Simulation summary

HSE06 hybrid DFT gives the strontium zinc cobalt oxide Sr3ZnCoO6 (P-1) a largest sphere-integrated Co moment magnitude of 1.03 Bohr magnetons.
r2SCAN+U+rVV10 predicts that the cesium mercury iron chloride CsHgFe2Cl8 (C2) has a magnetisation μ_0M of 0.30 T and a spin polarization at the Fermi level of -100 %.
r2SCAN meta-GGA gives intermetallic Y3MgIn2 (P4/mmm) an interband imaginary permittivity ε″ at 3 eV of 11 and an interband imaginary permittivity ε″ at 5 eV of 5.4.
r2SCAN+U predicts that Tl2UI2Br4 (C2/m) has a magnetic moment per atom of 0.22 μB per atom.
r2SCAN meta-GGA predicts that the lanthanum zinc germanide La3Zn2Ge2 (Immm) has an average QTAIM atomic volume of La of 25.6 Å³, an average QTAIM atomic volume of Zn of 20.5 Å³ and an average QTAIM atomic volume of Ge of 30.4 Å³.
r2SCAN meta-GGA gives Gd3NiPdAgIn3 (P-6) a magnetisation μ_0M of 1.32 T and a spin polarization at the Fermi level of -20 %.
HSE06 hybrid DFT gives the sodium niobium oxide NaNb13O33 (C2/m) a calculated VBM–CBM gap of 3.19 eV.
r2SCAN meta-GGA gives intermetallic Nb6WAl (Amm2) an average Bader charge of Nb of 0.19 e, an average Bader charge of W of -1.00 e and an average Bader charge of Al of -0.12 e.
r2SCAN meta-GGA predicts that intermetallic YAu2InGa (P4/nmm) has a stiffness coefficient c11 of 123 GPa, a stiffness coefficient c12 of 79.0 GPa, a stiffness coefficient c13 of 88.6 GPa, a stiffness coefficient c33 of 150 GPa, a stiffness coefficient c44 of 26.2 GPa and a stiffness coefficient c66 of 30.5 GPa.
r2SCAN meta-GGA gives ScCoGa5 (P4/mmm) a per-atom electron population of the occupied Ga(4p) states of 2.1 and a centre of gravity of the occupied Ga 4p states with respect to the Fermi energy of -4.02 eV.
r2SCAN meta-GGA gives intermetallic CaPd2Al5 (Immm) a size of the Pd NMR quadrupolar coupling C_Q of 30.6 MHz and a highest zero-field quadrupole resonance frequency of the Pd nuclei of 8.85 MHz.
r2SCAN meta-GGA gives intermetallic CaAuZn3 (I4mm) a cell volume per atom of 19.1 Å³/atom.